Calculated properties

Calculations on iron(II) selenate [Cmcm, No. 63] with GGA-PBEsol (remark: not the ground state) yield an enthalpy of formation of -0.91 eV atom⁻¹.
With LDA, we obtain for Al3P2As [Imm2] an enthalpy of formation of -0.56 eV atom⁻¹.